Q: What does HSE06 on r²SCAN geometries give for an H atom (neighbours Ga at 1.68 Å (which has 3 O), In at 1.92 Å (4 O); nearest O at 2.67 and 2.71 Å) at an O vacancy holding one H (charge 0; as H on metal; the missing O was bonded to 3 In and 1 Ga; nearest metals In at 1.9 Å, Zn at 2.1 Å, In at 2.3 Å, Ga at 3.0 Å and Ga at 3.5 Å) in amorphous InGaZnO4 of low density (5.53 g/cm³) (remark: a learned potential made the glass; this form is never the stable one in HSE06)?
A: The net s spin on the atom (in its PAW sphere) is 0.002 electrons.